Q: What does HSE06 on r2SCAN geometries give for a Ga atom (bonded to 4 O at 1.82 to 1.91 Å) (the lower in coupling of 2 such) in amorphous In-Ga-Zn oxide (In:Ga:Zn = 2:2:1) (defect-free, quenched sample 6) (remark: such values missed their lab check; a learned potential made the glass)?
A: The quadrupole coupling C_Q of ⁷¹Ga is 19.3 MHz.

Task: estimate the rev-vdW-DF2 result for substitutional P on one Si site 2.7 Å below the Si-terminated IrSi(011) surface (indexed with b < a < c).
Answer: height of P above the clean surface's top atoms -2.67 Å, displacement of P from the lattice site 0.17 Å, distance from P to the nearest Ir 2.32 Å, distance from P to the nearest Si 2.77 Å, Bader charge of P 0.25 e and largest displacement of a host atom 0.24 Å

Q: What does r2SCAN+rVV10 give for polar orthorhombic (Pca21) HfO2 with Zr on 75% of the cation sites (stress-free, one quasi-random Zr24Hf8O64 cell)?
A: The volume per cation site is 33.69 Å³ and the mean polar displacement of the anions from their fluorite sites is 0.288 Å.

Q: What does DFT (r2SCAN) give for beta-Si3N4?
A: The on-site force constant of Si (softest direction) is 33.6 eV/Å², the on-site force constant of Si (intermediate direction) is 36.5 eV/Å² and the on-site force constant of Si (stiffest direction) is 38.8 eV/Å².